DFT (r2SCAN) predicts that an O atom (bonded to 1 In and 2 Zn; 3.90 Å from the defect) at interstitial H (charge +1; as a hydroxyl; nearest metals Ga at 2.5 Å, Zn at 2.6 Å, Ga at 2.7 Å, In at 2.7 Å and In at 2.8 Å) in a-In–Ga–Zn–O with cation ratio In:Ga:Zn = 1:1:2 (remark: not checked against measurements; a learned potential made the glass; includes a lasting rearrangement of the glass; without the cell's charged background, about 0.2 eV higher per unit of positive charge; with the core hole its sign may differ) has an initial-state contribution to the O 1s binding energy shift from the average over O atoms in the defect-free film of -0.41 eV and a defect-induced initial-state shift in the O 1s binding energy of the same atom of 0.08 eV.
DFT (r2SCAN) gives a Li_Al center in α-alumina (spin-polarized, total moment 1 μB at charge state +1 and 0 μB at charge state 0) (remark: the spin is unsure; this method missed its lab check) a charge-state transition level (1+/0) referenced to the VBM of 0.19 eV and a charge-state transition level (1+/0) under the CBM of 6.96 eV.
DD-PBE0 on HSE06 geometries predicts that Sb on N's site in wurtzite AlN in P63mc (charge -1, spin 1/2, about Cs symmetry, nucleus: Al with 4 N at 1.86 to 1.93 Å and 1 Al at 2.63 Å, 2.63 Å from the atom with the most spin, mean of 2 alike) has a ²⁷Al quadrupolar coupling constant of 3.11 MHz and a spin density integrated over the atom's Voronoi cell of 0.106 electrons.
rev-vdW-DF2 gives the band of the bend of OH bonded to Ga (mixed with the bend of OH bonded to two Zn; the higher in wavenumber of 2 such; one mode per cell) at the reacting site after the step O-H* + AlMe3 → O-AlMe2* + CH4 on amorphous InGaZnO4 surface model (OH coverage = 6.9 nm⁻²) (cell area 1.2 nm²) (remark: such values missed their lab check in r2SCAN+rVV10; one small patch, and a learned potential made the glass; the product may have lower forms) a band position (harmonic approximation) of 956 cm^-1.
HISS gives Al on Zn's site near the interface of amorphous Al2O3 on ZnO(11-20) (z = 2.3 Å into ZnO, with z = 0 at interface 1) (remark: one site in one model; shallow levels aren't counted) a stable charge state q for EF anywhere in the ZnO band gap of 1 e.
r2SCAN+rVV10 gives the band of the rock of NH2 bonded to Si (2 modes per cell) at the reacting site after the step N-H* + SiMe3(NMe2) → N-SiMe3* + HNMe2 on Si(100)-(2×1) with 0.5 ML NH2 and 0.5 ML H (one of each on every dimer, NH2 all on one side of the row) (cell area 1.2 nm²) (remark: the product may have lower forms) a harmonic freq. (intensity-weighted avg.) of 872 cm^-1 and a harmonic frequency of the deuterated isotopologue (D replacing H) of 660 cm^-1.
DFT (r2SCAN) predicts that Si substituting for Ru at the coincidence interface of RuAl(110) with O-terminated α-quartz SiO2(0001) (substituting on the most open Ru site, one solute atom per 1.26 nm², matched at 10:6 surface cells, rotated by 0°, SiO2 strained by 1.1% and -1%) (remark: not checked against measurements; an idealized interface, with no sites tried inside the SiO2; the partner has distorted; may not be fully relaxed; the host has moments that may be an artifact; the interface was relaxed in a higher electronic state) has a segregation energy from substitutional solution in the RuAl bulk (negative when the solute is bound) of -2.71 eV.
DFT (r2SCAN) predicts that an H atom (of a hydroxyl; nearest O at 0.976 and 1.96 Å; its O has In at 2.18 Å (which has 5 O), In at 2.18 Å (6 O), In at 2.39 Å (6 O)) at interstitial H (charge +1; as a hydroxyl; nearest metals In at 2.5 Å, In at 2.6 Å, In at 2.7 Å, Ga at 2.8 Å and Ga at 2.8 Å) in amorphous In-Ga-O with In:Ga = 1:1 (remark: such values missed their lab check, which had only other elements; a learned potential made the glass; includes a lasting rearrangement of the glass) has a ²H quadrupole coupling constant C_Q of 0.261 MHz and a ηQ of 0.06.
RPBE//rev-vdW-DF2 predicts that breakdown of HCOOH* into HCO* and OH* on an Rh(211) surface carrying a preadsorbed Cl layer of 5.6 atoms per nm² (surface cell area 1.07 nm²) (remark: not checked against measurements) has a ΔE of reaction with adsorbates at infinite separation of 0.58 eV.
HSE06 on r2SCAN geometries predicts that the recoil ejection of HfF4 from the surface of reconstructed, initially unterminated m-HfO2(001) with 2 F substituting for each O (11.4 per nm²) (HfF4 with its bridging ligands kicked collectively along the outward normal, 2 Hf–O + 1 Hf–F + 4 F–Hf bonds to the surface, Hf depth 1.22 Å below the top atom, cell area 1.06 nm², 0 K) (remark: not checked against measurements) has a ΔE for removal of neutral HfF4 to infinity (all atoms frozen) of 13.02 eV.
transition-state theory on PBEsol with r2SCAN+rVV10's prefactor gives a single Bi adatom on the Re(0001) surface (remark: the same calculation in r2SCAN+rVV10 missed its lab check on barriers; only a scale, as the barrier is under 3 kT) a rate constant k_hop(250 °C) per path, easiest direction of 9.8e+10 s⁻¹ and a rate constant k_hop(400 °C) per path, easiest direction of 1.6e+11 s⁻¹.
r2SCAN-D4/SMD//B3LYP-D4 predicts that aqueous-phase Si–H bond breaking induced by the NH2O⁻ ion in the Si native-oxide model cluster Si(OSiH3)2(SiH3)–H (associative pathway, 3 additional explicit waters, etchant concentration 1 mol/L) (remark: this method missed its lab check) has an overall free-energy barrier ΔG‡ (25 °C, largest climb from the reactants or any earlier minimum) of 40.6 kJ/mol and a common logarithm of the transition-state theory (TST) rate per bond per second in 1 molar etchant at 25 °C of 5.7.